Calculated properties

| formula | symmetry | case | theory | remark | ¹¹⁵In isotropic hyperfine constant [MHz] | ¹¹⁵In dipolar hyperfine coupling T (A∥ = A$_{iso}$ + 2T) [MHz] |
|---|---|---|---|---|---|---|
| bixbyite In2O3 | Ia-3 | Mg on In's site, charge 0, spin 1/2, on the In site with 6 O at a mean 2.19 Å, about C2 symmetry, nucleus: In with 6 O at 2.12 to 2.24 Å, 4.99 Å from the atom with the most spin, mean of 2 alike | PBEsol on HSE06 geometries | a lower, rearranged state exists; the isotropic part lacks core polarization | -12.1 | 0.70 |
| monoclinic IGZO (InGaZnO$_4$) | #10 | Mg$_{Zn}$-V$_{Zn}$ pair, Ga and Zn ordered in rows, charge -1, spin 1/2, about C1 symmetry, nucleus: In with 6 O at 2.09 to 2.24 Å, 4.73 Å from the atom with the most spin | PBEsol on HSE06 geometries | this charge is never the stable one; the isotropic part lacks core polarization | -44.7 | 1.35 |